Computed values

| formula | symmetry | system | method | remark | result |
|---|---|---|---|---|---|
| wurtzite GaN | P63mc | In on Ga's site next to a vacancy of Ga, charge -2, spin 1/2, about Cs symmetry, nucleus: Ga with 4 N at 1.94 to 1.95 Å, 4.4 Å from the atom with the most spin, mean of 2 alike | r²SCAN on HSE06 geometries | - | nuclear quadrupole coupling constant (NQCC) of gallium-69 2.62 MHz; Voronoi atomic spin population ρ 0.001 electrons |
| (110)-oriented germanium in which every top surface atom carries one H atom | - | etch step (*Ge)(*GeH)2GeH + HF(g) + H2O(g) → (*GeH)2GeHF + *GeH + H2O(g) (HF breaking the Ge-Ge back bond, with H2O as the proton's relay), A_cell = 1.36 nm² | transition-state theory on HSE06-D3(BJ)//r²SCAN+rVV10 with a ωB97M-V cluster correction | r2SCAN+rVV10 missed its lab check on barriers | log₁₀ of the surface reaction rate constant k (s⁻¹) from the adsorbed state at 25 °C -20.2; log₁₀ of the surface reaction rate constant k (s⁻¹) from the adsorbed state at 250 °C -7.3; log₁₀ of the surface reaction rate constant k (s⁻¹) from the adsorbed state at 600 °C -0.6 |
| the reaction CN* → C* + N* on Al-terminated D023-ZrAl3(110) | - | - | harmonic transition-state theory on optB88-vdW//rev-vdW-DF2 | the same calculation in rev-vdW-DF2 missed its lab check on barriers | log10 of the forward rate constant in s⁻¹ at 200 °C 0.3; log10 of the forward rate constant in s⁻¹ at 300 °C 2.4; log10 of the forward rate constant in s⁻¹ at 400 °C 3.8; 300 °C reverse rate constant per site at unit coverages, log10(k/s⁻¹) -3.0 |
| InAl3P4 | P-43m | interstitial Cl, an ordered alloy, with the pure elements as reservoirs | r²SCAN with HSE06 band edges | a lower state may be missing; not checked against measurements | formation energy (EF = Eg/2) 1.78 eV; favoured charge state with the Fermi energy at the middle of the band gap 1 e |
| amorphous In-Ga-Zn oxide (In:Ga:Zn = 2:2:1) | - | O atom (neighbours Ga at 1.97 Å (which has 5 O), In at 2.17 Å (5 O), In at 2.32 Å (5 O), In at 2.33 Å (5 O)), defect-free, quenched sample 6, 1 eV broadening, energy scale calibrated to ZnO's measured peak | LAK with a full core hole on r²SCAN geometries | such values missed their lab check; a learned potential made the glass | O K-edge absorption threshold (taken at a cross-section of 0.25 Mb) 531.56 eV; centre of gravity of the oxygen K-edge X-ray absorption spectrum over 528–548 eV 538.16 eV; X-ray absorption peak energy Ep (O K edge, 1st of 3 peaks) 532.8 eV; energy of the 2nd of 3 peaks in the O K-edge XANES 535.0 eV; position of the 3rd of 3 oxygen K-edge X-ray absorption peaks 537.6 eV |
| monoclinic ZrO2 | P21/c | C on O's site next to Ta on Zr's site, charge 0, spin 1/2, on the O site with 4 Zr at a mean 2.21 Å, about C1 symmetry, nucleus: Zr with 6 O at 2.04 to 2.29 Å and 1 C at 2.35 Å, 2.35 Å from the atom with the most spin | HSE06 | hardly checked against measurements for such a metal; this charge is never the stable one; the isotropic part is numerically unsure by about 3 MHz; the isotropic part lacks core polarization | ⁹¹Zr hyperfine interaction tensor eigenvalue closest to zero -44.7 MHz; zirconium-91 principal hyperfine coupling (intermediate in magnitude) -47.5 MHz; ⁹¹Zr principal hyperfine coupling constant of largest magnitude -89.7 MHz |
| ScAl3 | #221 | zirconium atoms randomly occupying scandium lattice sites, defect-to-lattice-site ratio 2.9:100, corresponding to 12% of the scandium positions | PBEsol | - | minimum interatomic distance r_min for Zr-Zr pairs 4.05 angstrom; shortest Zr–Sc distance 4.06 angstrom; shortest Zr–Al distance 2.87 angstrom; minimum interatomic distance r_min for Sc-Sc pairs 4.07 angstrom; shortest Sc–Al distance 2.86 angstrom; minimum interatomic distance r_min for Al-Al pairs 2.86 angstrom |
| amorphous multicomponent oxide with In, Ga and Zn cations in a mole ratio of 2:3:1 | - | O atom (bonded to 1 In and 2 Ga; to 3 Ga without the defect; 2.75 Å from the defect) at an O vacancy holding one H (charge +1; as H on metal; the missing O was bonded to 1 In and 2 Ga; nearest metals Ga at 1.8 Å, In at 1.9 Å, Ga at 2.8 Å, Ga at 3.3 Å and Ga at 3.4 Å) | r2SCAN | not checked against measurements; a learned potential made the glass; without the cell's charged background, about 0.2 eV higher per unit of positive charge; with the core hole its sign may differ | O 1s BE shift (initial state only) vs. mean O BE of the defect-free film 0.49 eV; initial-state contribution to the O 1s binding energy shift, referenced to the same atom with no defect present -0.06 eV |